[DFT-LDA] CdZnS2 (P3m1): V/N = 21.4 Å^3/atom